## ZrPd6Pt5 (Immm)
r2SCAN results
states at the Fermi level: 1.07 per eV per atom